Relaxed structures from a DFT study of F on N's site next to Fe on Ga's site in GaN (P63mc)

They can include metastable forms and reference structures, such as a clean host or a free molecule. Learned potentials proposed many of the starting structures, and made any amorphous part.

A periodic cell (FFeGa149N149, charge +2, net moment 5 μB), relaxed in HSE06:
300
Lattice="15.9242 0 0 -7.9621 13.7908 0 0 0 15.534" pbc="T T T"
Ga 6.37 1.848 0
Ga 9.554 1.845 -0.001
Ga 12.739 1.836 -0.002
Ga -1.612 4.556 0.001
Ga 1.61 4.559 0.001
Ga 4.785 4.594 0
Ga 11.139 4.594 -0.001
Ga -3.204 7.345 0.017
Ga 3.205 7.345 0.017
Ga 6.374 7.353 -0.001
Ga 9.547 7.35 -0.001
Ga -4.823 10.118 0.001
Ga 4.807 10.121 0.004
Ga 7.959 10.116 -0.002
Fe 1.709 10.181 0.036
Ga -3.21 12.907 0.001
Ga 0.001 12.895 0.017
Ga 3.206 12.895 0.004
Ga -0.004 7.087 0.089
Ga -1.827 10.245 0.089
N 0 1.841 1.949
N 3.184 1.839 1.948
N 9.555 1.839 1.95
N 12.74 1.84 1.949
N -1.592 4.601 1.949
N 1.592 4.601 1.949
N 7.962 4.597 1.95
N 11.147 4.597 1.95
N 6.369 7.356 1.95
N 9.554 7.356 1.95
N -4.775 10.112 1.949
N 7.962 10.114 1.949
N -6.369 12.872 1.949
N -3.182 12.87 1.949
N 6.37 12.872 1.949
N 6.369 1.839 1.95
N 4.776 4.597 1.95
N -3.185 7.356 1.959
N 0 7.354 1.959
N 3.185 7.355 1.958
N -1.594 10.114 1.958
N 1.592 10.114 1.95
N 4.777 10.113 1.951
N 0 12.872 1.958
N 3.184 12.872 1.951
Ga 1.592 0.92 2.589
Ga 4.776 0.926 2.592
Ga 7.962 0.932 2.594
Ga 11.148 0.926 2.591
Ga 14.332 0.92 2.589
Ga 0 3.673 2.592
Ga 3.19 3.674 2.592
Ga 6.371 3.679 2.59
Ga 9.552 3.679 2.589
Ga 12.734 3.674 2.592
Ga -1.615 6.423 2.617
Ga 1.614 6.424 2.616
Ga 4.788 6.431 2.594
Ga 7.961 6.434 2.589
Ga 11.136 6.43 2.594
Ga -3.207 9.182 2.617
Ga -0.001 9.194 2.601
Ga 3.204 9.187 2.606
Ga 6.375 9.192 2.591
Ga 9.548 9.192 2.592
Ga -4.782 11.955 2.592
Ga -1.592 11.978 2.616
Ga 1.595 11.973 2.606
Ga 4.782 11.956 2.592
Ga 7.962 11.953 2.589
N 1.592 0.92 4.539
N 4.777 0.919 4.54
N 7.962 0.92 4.542
N 11.146 0.92 4.54
N 14.331 0.92 4.539
N 0 3.679 4.54
N 3.184 3.679 4.54
N 6.369 3.678 4.54
N 9.554 3.678 4.539
N 12.739 3.679 4.54
N 4.777 6.436 4.542
N 7.962 6.436 4.539
N 11.146 6.436 4.542
N -0.002 9.193 4.538
N 3.183 9.195 4.547
N 6.369 9.194 4.54
N 9.555 9.194 4.54
N -4.777 11.952 4.54
N 1.592 11.951 4.547
N 4.777 11.953 4.54
N 7.962 11.952 4.539
N -1.592 6.437 4.552
N 1.591 6.437 4.551
N -3.184 9.194 4.552
N -1.592 11.951 4.551
Ga 0 1.837 5.177
Ga 3.183 1.839 5.177
Ga 6.369 1.842 5.179
Ga 9.555 1.842 5.178
Ga 12.74 1.838 5.177
Ga -1.593 4.589 5.182
Ga 1.592 4.59 5.182
Ga 4.778 4.596 5.179
Ga 7.962 4.597 5.177
Ga 11.145 4.595 5.179
Ga -3.192 7.351 5.187
Ga -0.001 7.353 5.19
Ga 3.191 7.353 5.184
Ga 6.372 7.355 5.178
Ga 9.551 7.355 5.179
Ga -4.785 10.117 5.182
Ga -1.595 10.115 5.19
Ga 1.594 10.115 5.185
Ga 4.783 10.117 5.18
Ga 7.961 10.115 5.177
Ga -6.372 12.873 5.177
Ga -3.192 12.876 5.182
Ga 0.001 12.879 5.184
Ga 3.19 12.876 5.18
Ga 6.372 12.873 5.176
N 0 1.839 7.128
N 3.184 1.839 7.129
N 6.369 1.839 7.129
N 9.554 1.839 7.129
N 12.739 1.839 7.128
N -1.593 4.595 7.131
N 1.592 4.595 7.131
N 4.777 4.597 7.13
N 7.962 4.597 7.128
N 11.146 4.597 7.13
N -3.188 7.354 7.134
N -0.001 7.357 7.143
N 3.186 7.355 7.133
N 6.369 7.356 7.129
N 9.553 7.356 7.13
N -4.78 10.115 7.131
N -1.592 10.113 7.142
N 1.59 10.112 7.14
N 4.778 10.115 7.13
N 7.961 10.114 7.128
N -6.37 12.872 7.128
N -3.187 12.873 7.131
N 0 12.874 7.133
N 3.186 12.872 7.13
N 6.37 12.872 7.128
Ga 1.591 0.919 7.763
Ga 4.776 0.923 7.764
Ga 7.962 0.926 7.764
Ga 11.147 0.923 7.763
Ga 14.332 0.919 7.763
Ga 0 3.674 7.765
Ga 3.187 3.676 7.764
Ga 6.37 3.679 7.763
Ga 9.553 3.678 7.764
Ga 12.736 3.675 7.764
Ga -1.6 6.429 7.76
Ga 1.599 6.43 7.759
Ga 4.782 6.433 7.764
Ga 7.961 6.435 7.764
Ga 11.14 6.433 7.765
Ga -3.195 9.192 7.76
Ga 0 9.195 7.772
Ga 3.192 9.193 7.759
Ga 6.372 9.193 7.763
Ga 9.55 9.193 7.764
Ga -4.781 11.955 7.765
Ga -1.595 11.961 7.759
Ga 1.595 11.96 7.759
Ga 4.78 11.954 7.763
Ga 7.961 11.953 7.763
N 1.592 0.92 9.717
N 4.777 0.922 9.718
N 7.962 0.921 9.719
N 11.146 0.922 9.717
N 14.331 0.92 9.717
N -0.001 3.677 9.719
N 3.186 3.677 9.718
N 6.37 3.678 9.717
N 9.553 3.678 9.717
N 12.736 3.676 9.718
N -1.601 6.429 9.717
N 1.599 6.429 9.717
N 4.778 6.435 9.719
N 7.961 6.435 9.717
N 11.144 6.435 9.719
N -3.195 9.191 9.717
N 3.193 9.192 9.718
N 6.371 9.193 9.717
N 9.551 9.193 9.718
N -4.779 11.953 9.719
N -1.595 11.962 9.717
N 1.594 11.961 9.718
N 4.778 11.953 9.718
N 7.962 11.952 9.717
N -0.001 9.194 9.755
Ga 3.183 1.838 10.349
Ga 6.369 1.843 10.35
Ga 12.74 1.838 10.349
Ga -1.597 4.585 10.349
Ga 1.595 4.586 10.349
Ga 4.78 4.595 10.35
Ga -0.001 7.319 10.309
Ga -3.194 7.35 10.347
Ga 3.192 7.351 10.346
Ga -4.79 10.117 10.349
Ga -1.625 10.131 10.309
Ga 1.622 10.131 10.313
Ga 4.788 10.117 10.348
Ga 7.961 10.115 10.349
Ga -3.194 12.88 10.349
Ga -0.001 12.881 10.346
Ga 3.193 12.88 10.348
Ga -0.001 1.836 10.35
Ga 9.555 1.842 10.351
Ga 7.961 4.597 10.351
Ga 11.143 4.595 10.35
Ga 6.372 7.355 10.351
Ga 9.55 7.354 10.35
Ga -6.374 12.874 10.35
Ga 6.372 12.874 10.35
N 0 1.839 12.306
N 3.183 1.839 12.304
N 6.369 1.839 12.305
N 9.554 1.838 12.306
N 12.74 1.838 12.304
N -1.593 4.595 12.308
N 1.591 4.597 12.308
N 4.777 4.597 12.305
N 7.961 4.597 12.305
N 11.146 4.597 12.306
N -0.002 7.337 12.306
N -3.186 7.355 12.309
N 3.184 7.355 12.308
N 6.368 7.356 12.306
N 9.553 7.355 12.306
N -4.78 10.114 12.308
N -1.609 10.122 12.306
N 1.604 10.121 12.314
N 4.778 10.116 12.306
N 7.961 10.115 12.304
N -6.37 12.872 12.306
N -3.186 12.872 12.308
N -0.001 12.872 12.308
N 3.187 12.872 12.306
N 6.37 12.872 12.306
Ga -0.005 9.192 12.593
Ga 1.591 0.92 12.939
Ga 4.776 0.927 12.934
Ga 7.961 0.93 12.94
Ga 11.148 0.925 12.938
Ga 14.332 0.919 12.939
Ga -0.001 3.672 12.938
Ga 3.19 3.674 12.934
Ga 6.371 3.679 12.939
Ga 9.551 3.679 12.939
Ga 12.733 3.672 12.935
Ga -1.61 6.422 12.928
Ga 1.608 6.424 12.928
Ga 4.785 6.431 12.94
Ga 7.961 6.434 12.939
Ga 11.137 6.431 12.94
Ga -3.206 9.186 12.928
Ga 3.208 9.185 12.93
Ga 6.374 9.193 12.938
Ga 9.546 9.192 12.935
Ga -4.783 11.955 12.938
Ga -1.596 11.972 12.928
Ga 1.596 11.977 12.93
Ga 4.783 11.956 12.939
Ga 7.961 11.953 12.939
N 1.594 0.921 14.894
N 4.779 0.928 14.89
N 7.96 0.921 14.895
N 11.145 0.924 14.892
N 14.331 0.921 14.894
N 0 3.682 14.896
N 3.193 3.676 14.89
N 6.371 3.679 14.893
N 9.552 3.678 14.893
N 12.729 3.674 14.89
N -1.605 6.434 14.891
N 1.601 6.439 14.891
N 4.777 6.434 14.895
N 7.961 6.434 14.893
N 11.148 6.437 14.896
N -3.194 9.185 14.891
F -0.022 9.181 14.916
N 3.194 9.185 14.893
N 6.372 9.191 14.892
N 9.546 9.188 14.89
N -4.774 11.951 14.896
N -1.586 11.959 14.891
N 1.589 11.965 14.893
N 4.776 11.952 14.895
N 7.962 11.951 14.894
Ga 0 1.833 15.532
Ga 3.183 1.838 15.532
Ga 7.962 4.597 15.532
Ga -6.376 12.875 15.532
Ga 6.375 12.875 15.532

A periodic cell (FFeGa149N149, charge +1, net moment 4 μB), relaxed in HSE06:
300
Lattice="15.9242 0 0 -7.9621 13.7908 0 0 0 15.534" pbc="T T T"
Ga -0.001 1.834 -0.001
Ga 3.183 1.838 0
Ga 9.554 1.848 0.001
Ga 12.74 1.838 -0.001
Ga -1.606 4.57 0
Ga 1.609 4.561 0.002
Ga 4.784 4.593 -0.001
Ga 11.139 4.593 0.001
Ga 3.202 7.345 0.011
Ga -3.206 7.355 0.008
Ga 6.376 7.351 -0.001
Ga -4.802 10.113 0
Ga 4.817 10.117 0.002
Ga 7.962 10.116 0
Ga -3.197 12.893 0
Ga -0.01 12.89 0.008
Ga 3.201 12.897 0
Ga 6.373 12.875 -0.001
Ga 0.009 7.134 0.066
Ga 1.789 10.216 0.066
Fe -1.932 10.31 0.127
N 12.739 1.839 1.95
N -1.593 4.602 1.95
N 0.002 7.357 1.95
N 1.592 10.111 1.95
N 3.181 12.87 1.95
N -0.002 1.841 1.95
N 3.181 1.843 1.952
N 6.369 1.84 1.951
N 9.555 1.84 1.953
N 1.591 4.6 1.952
N 4.776 4.598 1.951
N 7.962 4.597 1.951
N 11.146 4.596 1.953
N -3.188 7.356 1.958
N 3.185 7.355 1.956
N 6.369 7.356 1.951
N 9.553 7.355 1.951
N -4.786 10.111 1.957
N -1.597 10.116 2.039
N 4.774 10.113 1.952
N 7.957 10.115 1.952
N -6.372 12.873 1.95
N -3.187 12.88 1.957
N -0.002 12.874 1.958
N 6.367 12.872 1.95
Ga 1.591 0.919 2.588
Ga 4.774 0.925 2.591
Ga 7.96 0.927 2.591
Ga 11.146 0.924 2.59
Ga 14.331 0.92 2.589
Ga -0.002 3.675 2.591
Ga 3.188 3.676 2.592
Ga 6.371 3.678 2.588
Ga 9.553 3.679 2.59
Ga 12.735 3.676 2.59
Ga -1.612 6.433 2.605
Ga 1.607 6.428 2.608
Ga 4.785 6.431 2.592
Ga 7.963 6.435 2.588
Ga 11.14 6.434 2.591
Ga -3.2 9.192 2.617
Ga -0.015 9.203 2.593
Ga 3.199 9.185 2.608
Ga 6.373 9.193 2.592
Ga 9.548 9.193 2.591
Ga -4.779 11.953 2.588
Ga -1.598 11.966 2.617
Ga 1.585 11.971 2.605
Ga 4.779 11.955 2.591
Ga 7.962 11.953 2.588
N 1.591 0.921 4.54
N 4.775 0.924 4.543
N 7.962 0.922 4.542
N 11.146 0.919 4.54
N 14.33 0.92 4.54
N -0.001 3.679 4.54
N 3.184 3.68 4.542
N 6.369 3.679 4.54
N 9.554 3.678 4.541
N 12.739 3.678 4.54
N -1.592 6.438 4.548
N 1.591 6.436 4.548
N 4.777 6.436 4.542
N 7.961 6.436 4.54
N 11.145 6.435 4.542
N 0.007 9.19 4.544
N 3.184 9.195 4.548
N 6.367 9.194 4.542
N 9.55 9.194 4.543
N -4.779 11.953 4.542
N 1.591 11.95 4.548
N 4.776 11.952 4.54
N 7.96 11.953 4.54
N -3.193 9.19 4.564
N -1.594 11.961 4.564
Ga -0.001 1.838 5.176
Ga 3.183 1.84 5.177
Ga 6.368 1.841 5.178
Ga 9.554 1.841 5.177
Ga 12.739 1.839 5.177
Ga -1.593 4.594 5.179
Ga 1.592 4.592 5.18
Ga 4.778 4.596 5.178
Ga 7.961 4.598 5.177
Ga 11.145 4.596 5.177
Ga -3.192 7.353 5.186
Ga 0 7.356 5.187
Ga 3.189 7.353 5.183
Ga 6.371 7.355 5.178
Ga 9.552 7.355 5.178
Ga -4.786 10.117 5.183
Ga -1.594 10.114 5.175
Ga 1.592 10.113 5.187
Ga 4.781 10.116 5.18
Ga 7.96 10.115 5.177
Ga -6.372 12.873 5.175
Ga -3.192 12.877 5.183
Ga -0.001 12.879 5.186
Ga 3.187 12.874 5.179
Ga 6.37 12.873 5.176
N -0.001 1.839 7.129
N 3.183 1.84 7.129
N 6.369 1.84 7.13
N 9.555 1.84 7.129
N 12.739 1.839 7.129
N -1.593 4.595 7.13
N 1.592 4.596 7.131
N 4.777 4.597 7.13
N 7.961 4.597 7.129
N 11.146 4.596 7.129
N -3.187 7.352 7.136
N 0 7.355 7.141
N 3.186 7.354 7.133
N 6.369 7.355 7.13
N 9.553 7.355 7.13
N -4.781 10.115 7.134
N -1.591 10.112 7.135
N 1.592 10.113 7.141
N 4.778 10.115 7.131
N 7.96 10.114 7.129
N -6.372 12.873 7.128
N -3.189 12.874 7.134
N 0.001 12.875 7.136
N 3.187 12.873 7.13
N 6.369 12.872 7.129
Ga 1.591 0.92 7.764
Ga 4.776 0.923 7.765
Ga 7.962 0.925 7.765
Ga 11.147 0.922 7.764
Ga 14.332 0.92 7.764
Ga -0.001 3.675 7.765
Ga 3.186 3.676 7.765
Ga 6.37 3.678 7.765
Ga 9.553 3.678 7.764
Ga 12.737 3.676 7.764
Ga -1.597 6.431 7.761
Ga 1.597 6.431 7.762
Ga 4.781 6.434 7.766
Ga 7.962 6.435 7.765
Ga 11.142 6.433 7.765
Ga -3.19 9.194 7.759
Ga -0.002 9.195 7.769
Ga 3.191 9.193 7.762
Ga 6.372 9.194 7.765
Ga 9.551 9.193 7.765
Ga -4.782 11.955 7.765
Ga -1.595 11.957 7.759
Ga 1.595 11.959 7.761
Ga 4.779 11.954 7.765
Ga 7.962 11.953 7.764
N 1.592 0.92 9.717
N 4.777 0.923 9.717
N 7.962 0.923 9.717
N 11.147 0.921 9.718
N 14.332 0.92 9.717
N 0 3.677 9.719
N 3.187 3.677 9.718
N 6.37 3.678 9.718
N 9.554 3.678 9.717
N 12.738 3.677 9.718
N -1.596 6.429 9.716
N 1.599 6.43 9.718
N 4.779 6.435 9.72
N 7.962 6.435 9.718
N 11.144 6.434 9.717
N -3.19 9.193 9.716
N 0.001 9.194 9.743
N 3.193 9.191 9.718
N 6.371 9.193 9.718
N 9.552 9.192 9.717
N -4.78 11.954 9.716
N -1.594 11.958 9.716
N 1.596 11.959 9.716
N 4.778 11.953 9.719
N 7.961 11.952 9.717
Ga 0 7.329 10.319
Ga -3.191 7.351 10.345
Ga -4.786 10.117 10.348
Ga -1.615 10.126 10.328
Ga 1.615 10.126 10.319
Ga -3.192 12.878 10.348
Ga 0 12.879 10.345
Ga 0 1.836 10.352
Ga 3.184 1.837 10.352
Ga 6.369 1.84 10.354
Ga 9.554 1.842 10.352
Ga 12.74 1.839 10.351
Ga -1.595 4.588 10.351
Ga 1.595 4.587 10.35
Ga 4.78 4.595 10.352
Ga 7.962 4.597 10.353
Ga 11.144 4.596 10.352
Ga 3.191 7.352 10.35
Ga 6.373 7.354 10.352
Ga 9.553 7.355 10.354
Ga 4.787 10.116 10.35
Ga 7.963 10.115 10.352
Ga -6.372 12.873 10.352
Ga 3.191 12.878 10.351
Ga 6.372 12.873 10.352
N 0 1.839 12.306
N 3.183 1.838 12.304
N 6.37 1.838 12.307
N 9.555 1.84 12.305
N 12.74 1.838 12.305
N -1.591 4.595 12.307
N 1.593 4.594 12.307
N 4.778 4.597 12.307
N 7.962 4.597 12.306
N 11.147 4.596 12.305
N -3.185 7.348 12.297
N 0.002 7.339 12.304
N 3.186 7.355 12.31
N 6.37 7.355 12.307
N 9.556 7.356 12.307
N -4.781 10.117 12.298
N -1.6 10.118 12.315
N 1.608 10.12 12.304
N 4.78 10.114 12.307
N 7.962 10.115 12.304
N -6.372 12.873 12.305
N -3.189 12.873 12.298
N 0.007 12.875 12.297
N 3.187 12.872 12.307
N 6.37 12.872 12.306
Ga 0.004 9.192 12.674
Ga 1.592 0.919 12.941
Ga 4.776 0.92 12.942
Ga 7.963 0.925 12.944
Ga 11.147 0.925 12.937
Ga 14.332 0.919 12.94
Ga 0 3.672 12.94
Ga 3.19 3.672 12.938
Ga 6.372 3.676 12.942
Ga 9.553 3.678 12.941
Ga 12.735 3.675 12.937
Ga -1.607 6.427 12.929
Ga 1.607 6.423 12.933
Ga 4.786 6.431 12.942
Ga 7.964 6.434 12.942
Ga 11.142 6.432 12.944
Ga -3.208 9.18 12.941
Ga 3.203 9.188 12.933
Ga 6.377 9.192 12.938
Ga 9.553 9.195 12.942
Ga -4.78 11.954 12.94
Ga -1.592 11.979 12.941
Ga 1.592 11.969 12.929
Ga 4.782 11.955 12.94
Ga 7.963 11.953 12.941
F 0.269 9.038 14.795
N 1.59 0.923 14.895
N 4.77 0.936 14.894
N 7.972 0.931 14.896
N 11.146 0.925 14.892
N 14.33 0.921 14.894
N -0.001 3.68 14.897
N 3.192 3.675 14.892
N 6.372 3.679 14.895
N 9.554 3.678 14.894
N 12.734 3.675 14.892
N -1.596 6.438 14.889
N 1.61 6.419 14.893
N 4.779 6.435 14.896
N 7.962 6.433 14.895
N 11.142 6.421 14.896
N -3.26 9.141 14.861
N 3.208 9.187 14.893
N 6.375 9.189 14.892
N 9.536 9.192 14.894
N -4.785 11.957 14.893
N -1.584 12.044 14.861
N 1.589 11.954 14.889
N 4.775 11.952 14.897
N 7.958 11.953 14.895
Ga 6.37 1.84 15.531
Ga 7.963 4.597 15.532
Ga 9.553 7.354 15.531
Ga -6.374 12.874 15.531

A periodic cell (FFeGa149N149, charge +2, net moment 5 μB), relaxed in DD-r2SCAN (18.4% exact exchange):
300
Lattice="15.8551 0 0 -7.9275 13.7309 0 0 0 15.4707" pbc="T T T"
Ga 0 1.825 -0.001
Ga 3.169 1.83 -0.001
Ga 6.343 1.84 0.001
Ga 9.513 1.837 0
Ga 12.684 1.828 0
Ga -1.605 4.537 0.003
Ga 1.603 4.54 0.003
Ga 4.764 4.574 0.001
Ga 7.927 4.577 -0.001
Ga 11.09 4.574 0.001
Ga -3.19 7.313 0.018
Ga 3.192 7.312 0.018
Ga 6.347 7.321 0
Ga 9.506 7.318 0.001
Ga -4.801 10.073 0.003
Fe 1.693 10.132 0.033
Ga 4.786 10.077 0.005
Ga 7.924 10.071 0
Ga -6.348 12.819 -0.001
Ga -3.195 12.85 0.003
Ga 0.001 12.84 0.018
Ga 3.192 12.838 0.005
Ga 6.347 12.819 -0.001
Ga -0.005 7.061 0.088
Ga -1.815 10.197 0.088
N 0 1.832 1.941
N 3.171 1.831 1.941
N 6.341 1.831 1.943
N 9.513 1.831 1.943
N 12.685 1.831 1.942
N -1.585 4.581 1.942
N 1.585 4.582 1.942
N 4.756 4.577 1.943
N 7.927 4.577 1.943
N 11.099 4.577 1.943
N 6.342 7.324 1.943
N 9.513 7.324 1.943
N -4.753 10.068 1.942
N 1.584 10.069 1.945
N 4.756 10.069 1.944
N 7.928 10.07 1.942
N -6.341 12.816 1.941
N -3.168 12.813 1.942
N 3.17 12.815 1.944
N 6.342 12.816 1.941
N -3.171 7.324 1.952
N -0.001 7.323 1.95
N 3.171 7.323 1.951
N -1.586 10.07 1.95
N 0 12.816 1.951
Ga 1.585 0.915 2.579
Ga 4.756 0.922 2.583
Ga 7.928 0.928 2.585
Ga 11.099 0.921 2.582
Ga 14.27 0.915 2.579
Ga 0 3.657 2.583
Ga 3.176 3.658 2.583
Ga 6.344 3.663 2.581
Ga 9.511 3.663 2.58
Ga 12.679 3.658 2.583
Ga -1.607 6.396 2.607
Ga 1.607 6.397 2.606
Ga 4.767 6.403 2.585
Ga 7.927 6.406 2.58
Ga 11.087 6.402 2.585
Ga -3.193 9.142 2.607
Ga 3.19 9.147 2.597
Ga -0.001 9.154 2.594
Ga 6.347 9.152 2.582
Ga 9.507 9.152 2.583
Ga -4.761 11.903 2.583
Ga -1.585 11.925 2.606
Ga 1.588 11.921 2.597
Ga 4.761 11.903 2.583
Ga 7.927 11.901 2.579
N 1.586 0.916 4.521
N 4.757 0.915 4.522
N 7.927 0.916 4.524
N 11.098 0.916 4.522
N 14.269 0.916 4.521
N 0 3.663 4.522
N 3.17 3.662 4.522
N 6.342 3.662 4.522
N 9.513 3.662 4.522
N 12.684 3.662 4.522
N -1.585 6.409 4.535
N 1.584 6.409 4.534
N 4.756 6.408 4.524
N 7.927 6.408 4.522
N 11.098 6.408 4.524
N -3.17 9.155 4.535
N -0.002 9.153 4.522
N 3.169 9.155 4.53
N 6.341 9.154 4.522
N 9.513 9.154 4.522
N -4.756 11.9 4.522
N -1.585 11.899 4.534
N 1.585 11.899 4.53
N 4.756 11.9 4.522
N 7.928 11.9 4.521
Ga 0 1.829 5.157
Ga 3.17 1.83 5.158
Ga 6.341 1.833 5.159
Ga 9.514 1.833 5.159
Ga 12.685 1.83 5.157
Ga -1.586 4.569 5.163
Ga 1.586 4.57 5.162
Ga 4.758 4.576 5.159
Ga 7.927 4.577 5.157
Ga 11.096 4.575 5.159
Ga -3.178 7.32 5.167
Ga -0.001 7.321 5.172
Ga 3.177 7.321 5.165
Ga 6.344 7.323 5.159
Ga 9.51 7.323 5.159
Ga -4.764 10.073 5.163
Ga -1.588 10.07 5.172
Ga 1.587 10.071 5.166
Ga 4.762 10.073 5.16
Ga 7.927 10.071 5.157
Ga -6.345 12.817 5.157
Ga -3.178 12.82 5.162
Ga 0.001 12.822 5.165
Ga 3.176 12.819 5.16
Ga 6.344 12.817 5.157
N 0 1.831 7.1
N 3.17 1.831 7.1
N 6.341 1.831 7.101
N 9.513 1.831 7.101
N 12.684 1.831 7.1
N -1.586 4.575 7.103
N 1.585 4.575 7.103
N 4.756 4.577 7.101
N 7.927 4.577 7.1
N 11.098 4.577 7.102
N -3.174 7.322 7.106
N -0.001 7.325 7.115
N 3.172 7.323 7.105
N 6.342 7.324 7.101
N 9.512 7.324 7.102
N -4.759 10.071 7.103
N -1.584 10.068 7.115
N 1.583 10.068 7.113
N 4.757 10.071 7.102
N 7.927 10.07 7.1
N -6.343 12.816 7.1
N -3.173 12.817 7.103
N 0 12.818 7.105
N 3.172 12.816 7.102
N 6.342 12.816 7.1
Ga 1.585 0.915 7.733
Ga 4.755 0.919 7.734
Ga 7.927 0.922 7.734
Ga 11.099 0.919 7.733
Ga 14.27 0.915 7.733
Ga 0 3.658 7.735
Ga 3.173 3.659 7.734
Ga 6.343 3.662 7.733
Ga 9.511 3.662 7.733
Ga 12.681 3.659 7.734
Ga -1.593 6.401 7.731
Ga 1.592 6.401 7.73
Ga 4.761 6.405 7.734
Ga 7.927 6.407 7.733
Ga 11.092 6.405 7.735
Ga -3.181 9.152 7.731
Ga 0 9.154 7.743
Ga 3.179 9.153 7.73
Ga 6.345 9.153 7.733
Ga 9.509 9.153 7.734
Ga -4.761 11.902 7.735
Ga -1.588 11.909 7.73
Ga 1.588 11.908 7.73
Ga 4.76 11.902 7.733
Ga 7.927 11.901 7.733
N 1.585 0.915 9.678
N 4.756 0.918 9.679
N 7.927 0.917 9.68
N 11.098 0.918 9.679
N 14.269 0.916 9.678
N -0.001 3.661 9.681
N 3.172 3.661 9.679
N 6.342 3.662 9.678
N 9.512 3.662 9.678
N 12.681 3.66 9.679
N -1.594 6.401 9.68
N 1.592 6.401 9.68
N 4.758 6.407 9.68
N 7.927 6.407 9.678
N 11.096 6.407 9.68
N -3.181 9.151 9.68
N -0.001 9.154 9.718
N 3.178 9.152 9.681
N 6.343 9.153 9.679
N 9.51 9.153 9.679
N -4.758 11.901 9.681
N -1.588 11.909 9.68
N 1.587 11.908 9.681
N 4.757 11.901 9.68
N 7.927 11.9 9.678
Ga -0.001 1.827 10.31
Ga 3.169 1.83 10.308
Ga 6.341 1.834 10.309
Ga 9.513 1.834 10.31
Ga 12.685 1.829 10.308
Ga -1.59 4.565 10.308
Ga 1.588 4.565 10.308
Ga 4.759 4.575 10.309
Ga 7.927 4.577 10.31
Ga 11.095 4.575 10.31
Ga -3.18 7.318 10.307
Ga -0.001 7.288 10.271
Ga 3.179 7.319 10.306
Ga 6.345 7.322 10.31
Ga 9.509 7.322 10.31
Ga -4.77 10.072 10.308
Ga -1.617 10.087 10.271
Ga 1.614 10.086 10.274
Ga 4.768 10.073 10.307
Ga 7.926 10.071 10.308
Ga -6.346 12.817 10.31
Ga -3.18 12.824 10.308
Ga -0.001 12.825 10.306
Ga 3.18 12.824 10.307
Ga 6.345 12.817 10.309
N 0 1.831 12.257
N 3.169 1.83 12.255
N 6.342 1.831 12.256
N 9.513 1.83 12.257
N 12.684 1.83 12.255
N -1.586 4.575 12.259
N 1.585 4.576 12.259
N 4.756 4.577 12.256
N 7.927 4.577 12.256
N 11.098 4.577 12.257
N -3.172 7.323 12.259
N -0.002 7.305 12.259
N 3.17 7.322 12.259
N 6.341 7.324 12.257
N 9.512 7.323 12.257
N -4.759 10.07 12.259
N -1.602 10.077 12.259
N 1.597 10.076 12.268
N 4.758 10.072 12.257
N 7.926 10.071 12.255
N -6.343 12.816 12.257
N -3.172 12.816 12.259
N -0.002 12.816 12.259
N 3.173 12.816 12.257
N 6.342 12.816 12.256
Ga -0.005 9.151 12.55
Ga 1.585 0.915 12.888
Ga 4.755 0.923 12.883
Ga 7.927 0.926 12.888
Ga 11.099 0.921 12.886
Ga 14.27 0.915 12.888
Ga -0.001 3.655 12.887
Ga 3.176 3.657 12.883
Ga 6.344 3.663 12.887
Ga 9.51 3.662 12.888
Ga 12.677 3.656 12.883
Ga -1.604 6.394 12.877
Ga 1.601 6.396 12.877
Ga 4.765 6.403 12.888
Ga 7.926 6.406 12.888
Ga 11.089 6.402 12.888
Ga -3.192 9.146 12.877
Ga 3.195 9.145 12.879
Ga 6.347 9.152 12.886
Ga 9.505 9.152 12.884
Ga -4.763 11.903 12.887
Ga -1.589 11.92 12.877
Ga 1.589 11.926 12.879
Ga 4.762 11.904 12.888
Ga 7.927 11.901 12.888
N 1.587 0.917 14.834
N 4.759 0.923 14.83
N 7.925 0.917 14.835
N 11.097 0.92 14.833
N 14.269 0.917 14.834
N 0 3.666 14.836
N 3.179 3.66 14.83
N 6.343 3.663 14.833
N 9.511 3.662 14.833
N 12.674 3.658 14.831
N -1.598 6.406 14.831
N 1.594 6.412 14.831
N 4.756 6.406 14.835
N 7.926 6.406 14.833
N 11.099 6.409 14.836
N -3.179 9.144 14.831
N 3.182 9.144 14.832
N 9.505 9.148 14.831
N 6.345 9.151 14.833
N -4.753 11.898 14.836
N -1.578 11.906 14.831
N 1.581 11.915 14.832
N 4.755 11.9 14.835
N 7.928 11.899 14.834
F -0.028 9.138 14.853
